Computed values

Mn3SiC in Cmcm by r²SCAN -> heat of formation -0.23 eV per atom
tetragonal Nd4GeTe3 in I4/mmm by r²SCAN -> heat of formation -1.58 eV per atom
hexagonal SrIn2P2 in P6_3/mmc by r²SCAN+rVV10 -> heat of formation -0.78 eV per atom
MgSnO3 in R3c by HSEsol -> heat of formation -2.23 eV per atom
monoclinic Zr2NiCu in P2_1/m by r²SCAN -> heat of formation -0.29 eV per atom
orthorhombic ScPt2In2 in Pmmn by r²SCAN+rVV10 -> heat of formation -0.87 eV per atom
monoclinic Ag2In2SiSe6 in Cc by r²SCAN+rVV10 -> heat of formation -0.52 eV per atom
tetragonal mercurous fluoride in I4/mmm by r²SCAN+D4 -> heat of formation -1.37 eV per atom [observed: formation enthalpy -485.3 kJ/mol for Hg2F2 (tetragonal, 298 K)]
LaAl4 in I4/mmm by r²SCAN -> heat of formation -0.38 eV per atom [observed: LaAl4 (phase not stated): formation enthalpy -42.2 kcal/mol (298 K)]
rutile-type zirconia in P4_2/mnm by r²SCAN -> heat of formation -3.68 eV per atom [observed: ZrO2 (monoclinic, P21/c): formation enthalpy -1101 kJ/mol]
tetragonal Hf2Ga3 in I4/mmm by r²SCAN -> heat of formation -0.31 eV per atom
TaRuSb in F-43m by HSE06 -> heat of formation -0.61 eV per atom